Q: What does PBEsol+D3 give for monoclinic Be1 S2 Te2 Zn3 [C2, #5] (remark: doubtful: it includes the strain energy of another functional's geometry)?
A: The mixing energy relative to BeZn<sub>3</sub>Te<sub>4</sub> and BeZn<sub>3</sub>S<sub>4</sub> in the I-42m structure is 38.23 meV atom⁻¹.